molybdenum hemicarbide [Pbcn], substitutional Al on the C site (AlC), element-rich limits at μi = μi(pure element) or where a vacancy formation energy reaches zero, other compounds neglected | DFT (r2SCAN) (remark: not checked against measurements) | Al impurity formation energy in the Mo-rich limit, referenced to bulk Al 4.32 eV | Al impurity formation energy in the C-rich limit, referenced to bulk Al 4.83 eV
tungsten silicide [I4/mmm], substitutional Ag on the W site (AgW), element-rich limits at μi = μi(pure element) or where a vacancy formation energy reaches zero, other compounds neglected | optB86b-vdW on r²SCAN geometries (remark: not checked against measurements; may not be converged with the cell's size) | Ag impurity formation energy in the W-rich limit, referenced to bulk Ag 3.72 eV | Ag impurity formation energy in the Si-rich limit, referenced to bulk Ag 2.79 eV
TiAl3 [I4/mmm], In on Ti's site | optB86b-vdW on r²SCAN geometries (remark: not checked against measurements) | E_sol(In), μ_In = E_bulk(In), μ_Ti = E_bulk(Ti) 3.00 eV
titanium disilicide [Fddd], substitutional Hf on the Ti site (HfTi), element-rich limits at μi = μi(pure element) or where a vacancy formation energy reaches zero, other compounds neglected | optB86b-vdW on r²SCAN geometries (remark: not checked against measurements) | Hf impurity formation energy in the Ti-rich limit, referenced to bulk Hf 0.35 eV | Hf impurity formation energy in the Si-rich limit, referenced to bulk Hf -1.30 eV
Zr atom dissolved interstitially in amorphous WN, optimized from starting points in the largest free-volume pockets, avg. over sites | RPBE on r²SCAN geometries (remark: not checked against measurements; a learned potential made the glass) | solution energy referenced to bulk Zr -1.97 eV
scandium trialuminide [Pm-3m], substitutional Cu on the Al site (CuAl), element-rich limits at μi = μi(pure element) or where a vacancy formation energy reaches zero, other compounds neglected | RPBE on r²SCAN geometries (remark: not checked against measurements) | Cu impurity formation energy in the Al-rich limit, referenced to bulk Cu -0.01 eV | Cu impurity formation energy in the Sc-rich limit, referenced to bulk Cu -0.59 eV
HfN [Fm-3m], Co on Hf's site | RPBE on r²SCAN geometries (remark: not checked against measurements) | E_sol(Co), μ_Co = E_bulk(Co), μ_Hf = E_bulk(Hf) 3.01 eV
interstitial In atom in amorphous hydrogenated silicon nitride, a-SiN:H, containing 20 at.% H, q = 0, average of the lowest-energy sites of the cells | DFT (r2SCAN) (remark: not checked against measurements; the glass is a bond-switching model; the guest binds to a flaw of the glass in some cells) | solution energy referenced to bulk In 1.85 eV | dissolution energy with respect to a free In atom -0.55 eV
Ti [P63/mmc], C trapped at a vacancy, C next to 6 Ti, including the vacancy's formation, C taken from diamond | PBEsol on rescaled r²SCAN geometries (remark: not checked against measurements; a site further from the vacancy may bind it more) | heat of solution without zero-point correction 0.57 eV
Ti5Si3 [P63/mcm], Ni on Si's site | RPBE on r²SCAN geometries (remark: not checked against measurements; a lower electronic state may exist) | E_sol(Ni), μ_Ni = E_bulk(Ni), μ_Si = E_bulk(Si) 1.56 eV
trinickel silicide [Pm-3m], interstitial N (N_i), ground-state site, N–Ni coordination number 6, nitrogen uptake from NH3 with H2 evolution | r²SCAN+rVV10 on rescaled r²SCAN geometries (remark: not checked against measurements) | heat of solution without zero-point correction 2.89 eV | zero-point-corrected dissolution energy (zero-point term from r²SCAN) 2.50 eV
Ta2N [P-31m], Ni on N's site, the lowest of the inequivalent sites, rich limits set by the pure elements or spontaneous vacancies, ignoring other compounds | optB86b-vdW on r²SCAN geometries (remark: not checked against measurements) | Ni impurity formation energy in the Ta-rich limit, referenced to bulk Ni 2.41 eV | Ni impurity formation energy in the N-rich limit, referenced to bulk Ni 5.50 eV
Rh [Fm-3m], Si on Rh's site | RPBE on r²SCAN geometries (remark: not checked against measurements) | solution energy of Si relative to bulk Si -1.30 eV
Nb [Im-3m], C trapped at a vacancy, C next to 6 Nb, including the vacancy's formation, C taken from diamond | DFT (r2SCAN) (remark: not checked against measurements) | heat of solution without zero-point correction 1.36 eV
Co atom dissolved interstitially in amorphous Al2O3, q = 0, average of the lowest-energy sites of the cells | PBEsol on r²SCAN geometries (remark: not checked against measurements; a learned potential made the glass; the glass settled further in some cells; this method may prefer other sites) | solution energy referenced to bulk Co 3.39 eV | dissolution energy with respect to a free Co atom -2.43 eV
phosphosilicate glass (P/Si molar ratio 0.125, simulated as Si32P4O74), one CO2 molecule, lowest-energy solute site in one amorphous cell, centred 2.64 Å from the nearest atom of the solute-free host, minimum solute–host separation r(C–O) = 2.68 Å | r²SCAN on r²SCAN+rVV10 geometries (remark: not checked against measurements; the glass is a bond-switching model) | dissolution energy (referenced to the free gas, negative if favorable) -0.18 eV